compound	case	functional	remark	solute trapping energy at the most stable trap site relative to an interstitial site in bulk W, negative if trapped [eV]
N at the Σ3 (110) twist grain boundary in bcc W	one solute atom per 0.85 nm²	GGA-PBEsol	the same calculation in r2SCAN missed its lab check	-1.67